DFT results

Task: estimate the r2SCAN meta-GGA result for Mo(Zn) Σ3 (111)/[11̄0] symmetric tilt grain boundary, bcc Mo host with Zn at the boundary (one solute atom per 0.69 nm²) (remark: this method missed its lab check).
Answer: impurity segregation energy from substitutional solution in bulk molybdenum, energetically most favourable site (negative if bound) -0.61 eV